DFT results

Formula  System  Functional  Restoring force F acting on the recoiling F atom at 6.84 fs [eV/Å]  Restoring force F acting on the recoiling F atom at 15.42 fs [eV/Å]  Restoring force F acting on the recoiling F atom at 26.8 fs [eV/Å]  Restoring force F acting on the recoiling F atom at 38.49 fs [eV/Å]  Restoring force F acting on the recoiling F atom at 54.56 fs [eV/Å]
initially clean W(110) surface with F at a coverage of 28.3 × 10¹⁴ cm⁻²  recoil ejection of F from the surface, outermost F atom with 1 F-W bond to the surface, 6.796 eV recoil along the outward surface normal, 0.85 nm² cell, 0 K, single trajectory  r2SCAN molecular dynamics  4.60  3.20  1.38  0.72  0.34